Simulation summary

Compound, Space group, System, Method, Poisson's ratio (Hill average), Longitudinal speed of sound in a polycrystal [km/s], Transverse speed of sound in a polycrystal [km/s], Elastic Debye temperature [K]
AlPtTa, F-43m, -, LDA, 0.309, 4.972, 2.615, 334.0
Cu₃S₄Sb, P-43m, -, PBEsol, 0.359, 4.908, 2.303, 289.4
FeH₆Mg₂, Fm-3m, at 5 gigapascals, PBEsol, 0.214, 8.141, 4.912, 857.8
GaOSc₃, Pm-3m, -, r2SCAN, 0.236, 6.842, 4.020, 521.8